ScGaN2 [R-3m] / PET-OMat-S (machine-learned potential) / heat of formation -1.0 eV atom⁻¹
ZnCd2S2Se [Imm2, #44], under biaxial strain of -2.4% in the (010) plane, other dimensions fixed / LDA / calculated E_g (direct) 0.859 eV
In4Sb3I3 [P2/m, #10] / PBEsol / cell parameter a 7.287 Å / unit-cell edge length b 4.636 Å / c 9.804 Å / D_calc 6.043 g/cm^3 / mean distance to the closest neighbouring atom 2.910 Å / β (conventional cell) 90.22 °
PtAu [R-3m] / rSCAN / electronic density of states near the Fermi level (within about 0.2 eV) 0.530 states/eV per atom / average band velocity magnitude at E_F 6.970 10⁵ m/s